DFT-LDA gives layered hexagonal (held flat) GaN with P on 2.08% of the anion sites (stress-free, Ga48PN47 cell) (remark: not checked against measurements) a lattice constant a of 3.289 Å and a lattice constant c of 4.734 Å.

PBEsol on r2SCAN geometries gives Mg migration by the vacancy mechanism in PtAl2 [Fm-3m] (on Al's site, paired with a vacancy of Al) (remark: the same calculation in r2SCAN missed its lab check) an activation energy of diffusion at a fixed vacancy concentration of 0.84 eV.

LAK on r2SCAN geometries predicts that a Ga atom (bonded to 5 O; 3.77 Å from the defect) at interstitial H (charge +1; as a hydroxyl; nearest metals Ga at 2.3 Å, Ga at 2.6 Å, Ga at 2.7 Å, Ga at 2.7 Å and Ga at 2.9 Å) in non-crystalline Ga2O3 (remark: such values missed their lab check; a learned potential made the glass) has a quadrupole coupling C_Q of ⁷¹Ga of -16.9 MHz.

HSE predicts that the nitrogen-silicon pair (N_As–Si_Ga) in cubic gallium arsenide (charge 0, spin 1/2, about Cs symmetry, nucleus: Ga with 4 As at 2.45 to 2.48 Å, 6.7 Å from the atom with the most spin, mean of 2 alike) (remark: this charge is never the stable one; probably depends on the cell's size; rough, as it's sensitive to the k-mesh; the isotropic part lacks core polarization) has an isotropic ⁶⁹Ga hyperfine coupling a of 104 MHz and an axial ⁶⁹Ga hyperfine coupling b (A∥ = a + 2b) of 1.80 MHz.

optB88-vdW on rev-vdW-DF2 geometries predicts that an ordered monolayer of the carboxylic acid C13H10O2 (R-COOH → RCOO* + H*, R = biphenyl-4-yl, H* on a surface anion) on clean AlN(10-10) surface (2-molecule cell, 2.59 molecules/nm²) (remark: not checked against measurements) has a reaction energy per molecule (from the uncoated surface and the gas, negative if favourable) of -5.49 eV.

r2SCAN+rVV10 predicts that anatase TiO2 with 2 Zn for Ti and 4 Sb for Ti in 12 formula units (lowest arrangement found, stress-free, space group Cc, the ideal anatase cell's axes a ≤ b) (remark: this method missed its lab check) has a soft-mode frequency along a of 264 cm-1, a soft-mode frequency along b of 100 cm-1, a soft-mode frequency along c of 380 cm-1, a soft-mode share of the ionic permittivity along a of 0.31, a soft-mode share of the ionic permittivity along b of 0.14 and a soft-mode share of the ionic permittivity along c of 0.20.

ωB97X-D3(BJ) gives the transition state of the gas-phase reaction Ru(cyclo[CHCHCHCHN])(EtCp) + Si(NH2)4 → Ru(cyclo[CHCHCHCHN])(NH2) + Si(NH2)3(cyclo[C(CH2CH3)CHCHCHCH]) (singlet path, step 2 of 2; second reactant: a molecular model of an amino group; surface modeled: silicon nitride) a magnitude of the imaginary frequency of 109 cm-1, a Ru-N distance (additional bond between the two reactants) of 2.14 Å, a Ru-N Mayer bond order (additional bond between the two reactants) of 0.46 and a total Hirshfeld charge on the first reactant's atoms of 0.02 e.

r2SCAN ΔSCF on r2SCAN+rVV10 geometries predicts that a Mg atom (in C5H5Mg; bonded to 5 C, and to 2 Ge of the surface) of the adsorbed product of the step MgCp2 → Mg(C5H5)* + C5H5* on p(2×2) asymmetric-dimer reconstruction of clean Ge(100) (coverage 0.78 × 10¹⁴ cm⁻²) (remark: its lab check passed, but had no case like this; its calibration, in a metal, may not carry over; the product may have lower forms) has a core-level Mg 2p3/2 binding energy (from the vacuum level of the adsorbate-free surface, calibrated to one measured line) of 55.06 eV.

r2SCAN on HSE06 geometries predicts that a vacancy of Si in HfSiO4 [I41/amd] (charge +2, spin 2, about Cs symmetry, nucleus: O with 1 Si at 1.65 Å and 2 Hf at 2.15 to 2.25 Å, 2.59 Å from the atom with the most spin) (remark: a lower, rearranged state exists; the state is in doubt) has a quadrupole coupling eQVzz/h of ¹⁷O of -2.27 MHz and a net spin on the atom (in its Voronoi cell) of 0.239 electrons.

r²SCAN predicts that the carbon-yttrium pair (C_O–Y_Zr) in m-zirconia (charge +2, at a 3-fold site of O, C1 symmetry, local vibrational mode: the 2nd highest of 2, mainly a stretch of O-C) (remark: its lab check passed, but had no case like this) has a harmonic wavenumber of 922 cm-1, a harmonic wavenumber (¹³C in place of ¹²C at the defect's C) of 900 cm-1 and a harmonic wavenumber (¹⁸O in place of ¹⁶O at an O 1.41 Å from the defect's C) of 907 cm-1.

r²SCAN gives an O atom (bonded to 3 In; 2.66 Å from the defect) at an O vacancy holding two H (charge 0; as two H on metals; the missing O was bonded to 4 In; nearest metals In at 2.0 Å, In at 2.2 Å, In at 2.3 Å, In at 2.4 Å and In at 3.3 Å) in non-crystalline In2O3 (remark: not checked against measurements; a learned potential made the glass; with the core hole its sign may differ) an initial-state O 1s binding-energy shift (relative to its element's mean in the defect-free film) of -0.04 eV and an initial-state O 1s binding-energy shift (relative to the same atom without the defect) of 0.08 eV.

optB88-vdW//rev-vdW-DF2 gives the decomposition Ni(CH2CHCH2)2* → Ni(CH2CHCH2)(CH2CCH2)* + H* over Ni-terminated δ-Ni2Si(100), indexed with b < a < c (remark: the same calculation in rev-vdW-DF2 missed its lab check) an activation barrier from the adsorbed reactant of 1.05 eV.